Relaxed structures from a DFT study of Nb on Si's site at the 90° Shockley partial in Si (Fd-3m)

They can include metastable forms and reference structures, such as a clean host or a free molecule. Learned potentials proposed many of the starting structures, and made any amorphous part.

The defect in the dipole's cell (NbSi575, net moment 1 μB), relaxed in r2SCAN:
576
Lattice="18.8602 -18.9094 0.0129 21.0645 18.9094 -0.0214 0 0 15.3992" pbc="T T T"
Si 19.642 -16.149 0.016
Si 21.83 -15.346 0.019
Si 15.069 -13.002 0.011
Si 21.739 -12.989 0.015
Si 17.29 -12.206 0.015
Si 23.924 -12.157 0.016
Si 10.546 -9.876 0.012
Si 17.258 -9.841 0.013
Si 23.899 -9.816 0.014
Si 19.483 -9.057 0.014
Si 19.509 -6.698 0.016
Si 26.124 -6.695 0.015
Si 28.346 -5.952 0.049
Si 8.26 -5.886 0.007
Si 15.065 -5.899 0.006
Si 21.735 -5.91 0.017
Si 21.797 -3.552 0.036
Si 34.862 -3.638 0.015
Si 15.159 -3.531 0.006
Si 3.686 -2.756 0.017
Si 17.432 -2.758 0.007
Si 24.016 -2.762 0.042
Si 17.732 -0.409 0.012
Si 1.085 0.397 0.027
Si 20.257 2.745 0.003
Si 34.015 2.699 0.008
Si 7.341 2.798 0.002
Si 13.741 2.9 0.018
Si 29.332 3.395 0.021
Si 22.508 3.539 -0.001
Si 36.224 3.544 0
Si 15.951 3.606 0.007
Si 29.36 5.802 0.007
Si 16.015 5.941 0.011
Si 22.617 5.898 -0.002
Si 31.605 6.628 -0.008
Si 18.226 6.71 0.001
Si 24.863 6.671 -0.004
Si 24.895 9.039 -0.003
Si 11.64 9.086 -0.01
Si 18.251 9.056 0.005
Si 13.854 9.821 0.033
Si 20.459 9.848 -0.004
Si 27.13 9.822 0.008
Si 20.429 12.203 -0.005
Si 27.106 12.199 -0.003
Si 16.034 12.937 -0.004
Si 22.636 12.995 -0.009
Si 22.544 15.354 -0.01
Si 18.145 16.136 0.002
Si 3.352 -0.396 0.079
Si 7.63 0.433 0.071
Si 13.84 12.151 0.07
Si 28.41 -3.616 0.216
Si 30.606 -2.848 0.176
Si 13.344 0.618 0.263
Si 31.136 -0.61 0.659
Si 11.131 0.622 1.256
Si 33.344 -0.607 1.657
Si 11.715 -3.425 1.805
Si 10.576 2.875 1.761
Si 16.325 -16.147 1.938
Si 18.526 -15.345 1.942
Si 18.422 -12.989 1.938
Si 25.024 -12.956 1.926
Si 13.895 -12.26 1.935
Si 20.63 -12.198 1.938
Si 13.89 -9.867 1.928
Si 20.595 -9.842 1.936
Si 27.187 -9.815 1.916
Si 16.129 -9.066 1.94
Si 29.408 -9.101 1.941
Si 9.43 -9.049 1.938
Si 22.803 -9.043 1.94
Si 16.159 -6.689 1.943
Si 22.827 -6.693 1.941
Si 9.434 -6.642 1.927
Si 18.405 -5.911 1.942
Si 25.044 -5.914 1.94
Si 11.684 -5.826 1.868
Si 25.126 -3.564 1.945
Si 4.841 -3.535 1.945
Si 33.761 -2.896 1.933
Si 14.049 -2.699 1.909
Si 21.035 -0.403 1.912
Si 27.608 -0.444 1.875
Si 23.31 0.383 1.857
Si 37.711 0.402 1.909
Si 23.618 2.731 1.909
Si 4.077 2.763 1.934
Si 16.963 2.754 1.935
Si 32.731 3.378 1.925
Si 19.19 3.546 1.929
Si 25.92 3.457 1.884
Si 6.227 3.612 1.907
Si 12.709 3.739 1.922
Si 25.991 5.844 1.9
Si 32.719 5.793 1.916
Si 19.296 5.9 1.926
Si 12.732 6.048 1.932
Si 28.251 6.612 1.946
Si 14.95 6.737 1.937
Si 21.521 6.696 1.921
Si 8.342 6.772 1.867
Si 28.268 9.016 1.929
Si 21.558 9.055 1.922
Si 17.158 9.844 1.932
Si 23.782 9.847 1.916
Si 17.128 12.186 1.933
Si 23.76 12.211 1.918
Si 19.319 12.986 1.924
Si 25.984 13.007 1.922
Si 19.238 15.337 1.925
Si 21.417 16.144 1.919
Si 21.085 18.501 1.923
Si 29.404 -6.784 1.959
Si 31.598 -6.017 2.027
Si 18.491 -3.546 1.951
Si 20.734 -2.752 1.952
Si 7.062 -2.704 1.954
Si 14.523 -0.37 2.01
Si 4.482 0.416 2
Si 16.741 0.401 1.959
Si 30.381 2.637 2.019
Si 14.958 9.063 1.952
Si 31.588 -3.692 2.101
Si 27.342 -2.788 2.074
Si 6.795 -0.337 2.106
Si 29.802 0.333 2.316
Si 11.23 -0.337 3.463
Si 34.257 0.334 3.674
Si 9.467 3.689 3.698
Si 26.089 -9.068 3.849
Si 12.774 -9.035 3.845
Si 12.788 -6.635 3.824
Si 10.657 -2.646 3.754
Si 24.284 -0.407 3.819
Si 36.57 -0.419 3.78
Si 1.106 0.405 3.843
Si 26.5 0.373 3.755
Si 33.987 2.7 3.823
Si 13.68 2.792 3.83
Si 22.52 3.54 3.834
Si 36.211 3.53 3.832
Si 22.628 5.903 3.838
Si 9.45 6.014 3.77
Si 31.606 6.628 3.849
Si 24.875 6.681 3.819
Si 24.912 9.057 3.83
Si 20.45 9.835 3.849
Si 27.152 9.853 3.845
Si 20.423 12.191 3.847
Si 27.149 12.247 3.841
Si 22.629 12.983 3.843
Si 22.539 15.341 3.839
Si 18.12 16.145 3.838
Si 19.649 -16.146 3.868
Si 21.834 -15.341 3.871
Si 15.064 -13.013 3.856
Si 21.734 -12.99 3.864
Si 17.287 -12.215 3.861
Si 23.926 -12.192 3.861
Si 10.546 -9.876 3.859
Si 17.26 -9.85 3.86
Si 23.889 -9.849 3.862
Si 19.485 -9.062 3.861
Si 19.515 -6.702 3.861
Si 26.09 -6.742 3.865
Si 28.307 -6.048 3.879
Si 15.048 -5.871 3.866
Si 21.739 -5.906 3.863
Si 8.323 -5.806 3.861
Si 28.335 -3.745 3.933
Si 21.834 -3.551 3.861
Si 34.829 -3.613 3.883
Si 15.111 -3.493 3.873
Si 8.311 -3.389 3.853
Si 3.67 -2.766 3.863
Si 24.061 -2.76 3.86
Si 17.398 -2.742 3.872
Si 3.339 -0.406 3.869
Si 17.713 -0.393 3.921
Si 13.426 0.432 3.902
Si 19.984 0.398 3.868
Si 20.268 2.749 3.85
Si 26.98 2.698 3.861
Si 7.295 2.897 3.859
Si 15.9 3.552 3.857
Si 29.355 5.814 3.906
Si 15.993 5.902 3.86
Si 18.209 6.685 3.851
Si 11.643 6.775 3.86
Si 18.243 9.034 3.851
Si 11.641 9.093 3.874
Si 13.86 9.814 3.883
Si 13.847 12.136 3.916
Si 16.026 12.954 3.864
Si 30.469 -2.875 4.032
Si 29.32 3.415 3.967
Si 7.704 0.606 4.124
Si 29.904 -0.623 4.522
Si 9.907 0.613 5.127
Si 27.685 -0.609 5.499
Si 10.444 2.858 5.632
Si 11.704 -3.434 5.74
Si 33.418 -0.434 5.707
Si 37.701 0.395 5.7
Si 8.356 6.755 5.721
Si 21.107 18.509 5.74
Si 16.301 -16.156 5.783
Si 18.509 -15.356 5.791
Si 18.413 -12.998 5.79
Si 25.023 -12.94 5.801
Si 13.939 -12.21 5.781
Si 20.622 -12.206 5.79
Si 20.587 -9.851 5.789
Si 13.913 -9.834 5.769
Si 27.194 -9.822 5.771
Si 9.429 -9.05 5.785
Si 22.795 -9.057 5.786
Si 29.402 -9.062 5.81
Si 16.148 -9.05 5.782
Si 16.176 -6.682 5.78
Si 22.814 -6.711 5.789
Si 29.397 -6.742 5.828
Si 9.433 -6.648 5.783
Si 31.604 -6.005 5.847
Si 18.42 -5.906 5.785
Si 25.025 -5.939 5.788
Si 11.679 -5.832 5.763
Si 4.826 -3.553 5.78
Si 25.083 -3.604 5.789
Si 18.515 -3.547 5.779
Si 27.293 -2.887 5.798
Si 33.716 -2.796 5.784
Si 7.032 -2.708 5.771
Si 14.008 -2.692 5.822
Si 20.76 -2.748 5.779
Si 21.052 -0.399 5.785
Si 4.32 0.409 5.821
Si 16.583 0.408 5.846
Si 23.288 0.41 5.761
Si 16.952 2.75 5.785
Si 4.08 2.774 5.784
Si 23.594 2.759 5.769
Si 19.188 3.538 5.774
Si 32.858 3.503 5.78
Si 6.236 3.634 5.803
Si 12.656 3.593 5.761
Si 25.861 3.554 5.75
Si 12.7 5.94 5.775
Si 19.296 5.896 5.775
Si 25.966 5.91 5.759
Si 32.783 5.876 5.77
Si 14.917 6.691 5.785
Si 21.525 6.685 5.767
Si 28.228 6.663 5.799
Si 14.943 9.027 5.799
Si 21.559 9.045 5.77
Si 28.259 9.047 5.78
Si 17.149 9.812 5.776
Si 23.785 9.828 5.763
Si 17.13 12.154 5.772
Si 23.757 12.194 5.763
Si 19.315 12.985 5.768
Si 25.977 12.99 5.766
Si 19.24 15.343 5.756
Si 21.422 16.147 5.76
Si 31.591 -3.682 5.898
Si 6.528 -0.372 5.884
Si 14.259 -0.33 5.948
Si 30.634 2.673 5.877
Si 31.231 0.364 6.163
Si 9.814 -0.37 7.311
Si 26.75 0.396 7.472
Si 10.406 -2.679 7.598
Si 24.443 -0.399 7.623
Si 34.519 0.367 7.597
Si 27.013 2.735 7.628
Si 9.464 3.686 7.591
Si 19.643 -16.149 7.717
Si 21.83 -15.345 7.719
Si 15.072 -12.999 7.712
Si 21.74 -12.987 7.716
Si 17.293 -12.202 7.716
Si 23.924 -12.154 7.716
Si 10.549 -9.868 7.712
Si 17.262 -9.837 7.713
Si 23.901 -9.812 7.715
Si 12.784 -9.054 7.696
Si 19.487 -9.051 7.714
Si 26.108 -9.027 7.697
Si 12.812 -6.668 7.674
Si 19.517 -6.69 7.715
Si 26.129 -6.687 7.713
Si 8.261 -5.885 7.708
Si 15.066 -5.896 7.706
Si 21.745 -5.898 7.714
Si 28.343 -5.92 7.748
Si 28.378 -3.579 7.74
Si 34.855 -3.639 7.661
Si 8.186 -3.51 7.699
Si 15.161 -3.529 7.706
Si 21.829 -3.538 7.704
Si 3.687 -2.757 7.718
Si 17.434 -2.756 7.708
Si 24.054 -2.74 7.692
Si 17.734 -0.407 7.713
Si 36.731 -0.413 7.658
Si 1.085 0.397 7.728
Si 19.972 0.398 7.693
Si 20.257 2.747 7.704
Si 34.017 2.701 7.708
Si 7.341 2.797 7.704
Si 13.742 2.9 7.721
Si 29.331 3.432 7.731
Si 22.507 3.544 7.699
Si 36.226 3.546 7.701
Si 15.953 3.606 7.708
Si 29.362 5.827 7.711
Si 16.016 5.941 7.712
Si 22.617 5.902 7.699
Si 9.441 6.01 7.65
Si 31.609 6.64 7.693
Si 18.228 6.709 7.702
Si 24.861 6.679 7.696
Si 11.642 6.762 7.697
Si 24.894 9.044 7.697
Si 11.636 9.089 7.718
Si 18.252 9.055 7.705
Si 13.855 9.814 7.723
Si 20.461 9.846 7.695
Si 27.13 9.825 7.708
Si 13.84 12.141 7.748
Si 20.429 12.202 7.694
Si 27.106 12.201 7.698
Si 16.032 12.936 7.687
Si 22.638 12.992 7.691
Si 22.545 15.352 7.69
Si 18.14 16.135 7.677
Si 30.594 -2.857 7.847
Si 3.351 -0.397 7.78
Si 7.63 0.433 7.772
Si 13.346 0.618 7.965
Si 31.139 -0.62 8.346
Si 11.132 0.622 8.957
Si 33.341 -0.616 9.354
Si 11.717 -3.424 9.506
Si 27.563 -0.383 9.491
Si 10.577 2.874 9.463
Si 16.327 -16.149 9.638
Si 18.527 -15.344 9.642
Si 18.425 -12.988 9.638
Si 25.028 -12.947 9.627
Si 13.894 -12.261 9.634
Si 20.632 -12.194 9.639
Si 13.891 -9.867 9.628
Si 20.6 -9.838 9.636
Si 27.191 -9.796 9.622
Si 16.13 -9.065 9.639
Si 9.431 -9.046 9.639
Si 22.808 -9.033 9.64
Si 16.163 -6.687 9.642
Si 22.84 -6.684 9.638
Si 9.435 -6.64 9.628
Si 18.409 -5.908 9.64
Si 25.055 -5.896 9.639
Si 11.685 -5.825 9.569
Si 4.838 -3.535 9.647
Si 18.509 -3.544 9.643
Si 25.108 -3.548 9.611
Si 33.81 -2.897 9.597
Si 20.759 -2.752 9.633
Si 14.052 -2.7 9.61
Si 27.285 -2.71 9.575
Si 21.042 -0.401 9.611
Si 23.316 0.391 9.555
Si 37.711 0.4 9.611
Si 23.619 2.739 9.611
Si 4.079 2.766 9.634
Si 16.965 2.756 9.637
Si 32.729 3.374 9.623
Si 19.192 3.545 9.631
Si 25.913 3.491 9.598
Si 6.229 3.618 9.607
Si 12.71 3.739 9.625
Si 32.718 5.792 9.614
Si 19.298 5.9 9.628
Si 25.986 5.866 9.61
Si 12.732 6.048 9.639
Si 14.95 6.741 9.637
Si 21.523 6.695 9.624
Si 8.344 6.788 9.57
Si 28.267 9.024 9.632
Si 14.957 9.067 9.65
Si 21.558 9.055 9.624
Si 17.157 9.845 9.629
Si 23.783 9.842 9.622
Si 17.126 12.187 9.627
Si 23.76 12.208 9.621
Si 19.317 12.986 9.62
Si 25.983 13.006 9.623
Si 19.224 15.336 9.613
Si 21.407 16.143 9.614
Si 21.085 18.502 9.624
Si 29.397 -9.037 9.654
Si 29.37 -6.703 9.701
Si 31.602 -6.057 9.711
Si 31.668 -3.748 9.694
Si 7.06 -2.704 9.656
Si 14.525 -0.371 9.711
Si 4.482 0.418 9.7
Si 16.743 0.402 9.661
Si 30.377 2.628 9.716
Si 28.25 6.624 9.651
Si 6.794 -0.336 9.807
Si 29.776 0.32 9.975
Si 11.231 -0.339 11.163
Si 34.249 0.321 11.375
Si 26.513 0.372 11.428
Si 9.468 3.694 11.398
Si 12.774 -9.037 11.545
Si 26.112 -9.004 11.549
Si 12.79 -6.635 11.524
Si 24.064 -2.752 11.541
Si 10.657 -2.647 11.454
Si 24.293 -0.403 11.518
Si 36.567 -0.423 11.482
Si 1.107 0.408 11.543
Si 33.985 2.689 11.52
Si 13.682 2.788 11.53
Si 22.523 3.536 11.539
Si 36.208 3.525 11.531
Si 22.629 5.9 11.543
Si 9.45 6.019 11.469
Si 31.606 6.625 11.548
Si 24.877 6.675 11.537
Si 24.912 9.053 11.541
Si 20.449 9.836 11.549
Si 27.151 9.854 11.55
Si 20.419 12.192 11.546
Si 27.148 12.248 11.543
Si 22.626 12.984 11.543
Si 22.528 15.341 11.538
Si 18.119 16.141 11.536
Si 19.653 -16.141 11.567
Si 21.839 -15.332 11.57
Si 15.062 -13.018 11.555
Si 21.744 -12.978 11.563
Si 17.285 -12.217 11.56
Si 23.937 -12.168 11.56
Si 10.546 -9.878 11.559
Si 17.259 -9.852 11.559
Si 23.912 -9.818 11.56
Si 19.485 -9.062 11.56
Si 19.518 -6.702 11.559
Si 26.163 -6.659 11.559
Si 15.05 -5.872 11.565
Si 21.742 -5.905 11.559
Si 8.323 -5.806 11.562
Si 28.331 -5.744 11.586
Si 34.83 -3.619 11.578
Si 15.12 -3.494 11.571
Si 21.839 -3.549 11.557
Si 8.311 -3.389 11.553
Si 3.662 -2.765 11.562
Si 17.413 -2.744 11.568
Si 3.338 -0.404 11.569
Si 17.718 -0.394 11.621
Si 13.427 0.43 11.602
Si 19.99 0.395 11.569
Si 20.271 2.746 11.552
Si 26.983 2.694 11.56
Si 7.296 2.9 11.558
Si 15.9 3.555 11.557
Si 29.355 5.811 11.604
Si 15.993 5.906 11.561
Si 18.209 6.687 11.552
Si 11.639 6.792 11.558
Si 18.24 9.037 11.551
Si 11.633 9.115 11.57
Si 13.858 9.817 11.584
Si 13.851 12.138 11.616
Si 16.029 12.95 11.563
Si 30.797 -2.957 11.707
Si 29.32 3.409 11.661
Nb 28.383 -3.132 11.768
Si 7.704 0.609 11.823
Si 29.901 -0.744 12.133
Si 9.907 0.613 12.825
Si 27.678 -0.742 13.117
Si 10.444 2.858 13.329
Si 11.707 -3.435 13.438
Si 33.403 -0.45 13.409
Si 37.699 0.392 13.4
Si 8.359 6.769 13.416
Si 21.106 18.51 13.439
Si 16.3 -16.159 13.482
Si 18.507 -15.359 13.49
Si 18.411 -13.001 13.488
Si 25.027 -12.931 13.497
Si 13.933 -12.22 13.479
Si 20.62 -12.21 13.489
Si 20.582 -9.857 13.488
Si 13.909 -9.841 13.468
Si 27.201 -9.804 13.462
Si 9.428 -9.054 13.485
Si 16.145 -9.054 13.481
Si 22.789 -9.066 13.484
Si 29.397 -9.012 13.497
Si 9.433 -6.651 13.483
Si 16.175 -6.685 13.479
Si 22.803 -6.725 13.488
Si 29.38 -6.676 13.48
Si 25.015 -5.972 13.481
Si 18.419 -5.909 13.483
Si 11.679 -5.834 13.462
Si 4.823 -3.552 13.478
Si 18.52 -3.55 13.481
Si 24.951 -3.647 13.513
Si 20.768 -2.754 13.485
Si 33.78 -2.796 13.519
Si 7.03 -2.707 13.469
Si 14.012 -2.694 13.519
Si 21.057 -0.406 13.488
Si 4.321 0.412 13.52
Si 16.584 0.407 13.545
Si 23.296 0.397 13.465
Si 16.952 2.749 13.484
Si 23.598 2.746 13.474
Si 4.083 2.778 13.482
Si 19.188 3.538 13.474
Si 25.874 3.51 13.468
Si 32.849 3.48 13.476
Si 6.238 3.641 13.501
Si 12.656 3.593 13.456
Si 12.7 5.94 13.465
Si 19.295 5.897 13.475
Si 25.974 5.879 13.473
Si 32.776 5.859 13.468
Si 14.916 6.696 13.486
Si 21.524 6.685 13.469
Si 28.229 6.652 13.5
Si 14.94 9.035 13.503
Si 21.558 9.046 13.47
Si 28.259 9.04 13.481
Si 17.148 9.815 13.477
Si 23.783 9.83 13.467
Si 17.129 12.156 13.475
Si 23.755 12.196 13.465
Si 19.313 12.986 13.47
Si 25.975 12.991 13.467
Si 19.228 15.343 13.465
Si 21.413 16.147 13.463
Si 31.61 -6.02 13.558
Si 6.529 -0.371 13.582
Si 14.261 -0.332 13.647
Si 30.626 2.629 13.557
Si 31.679 -3.706 13.686
Si 27.124 -2.993 13.821
Si 31.182 0.295 13.832
Si 9.813 -0.369 15.009
Si 26.778 0.231 15.19
Si 10.407 -2.679 15.295
Si 24.433 -0.435 15.331
Si 34.511 0.366 15.291
Si 27.031 2.625 15.329
Si 9.464 3.686 15.288
Si 9.441 6.01 15.342
Si 12.781 -9.06 15.395
Si 26.107 -9.034 15.393
Si 12.81 -6.672 15.373
Si 8.186 -3.511 15.396
Si 36.726 -0.413 15.358
Si 19.971 0.396 15.391
Si 11.643 6.759 15.383
